First-principles data

With rSCAN, we obtain for HfZr₅GaSb₂ (space group Amm2) (remark: doubtful: it includes the strain energy of another functional's geometry) a Hf₆GaSb₂–Zr₆GaSb₂ mixing energy (P-62m endmembers as reference) of -15.97 meV per atom.